Simulation summary

DFT-r2SCAN run on Al2P (P-3m1, #164) finished: lowest optical phonon at the zone centre (negative if imaginary) = 113.5 cm⁻¹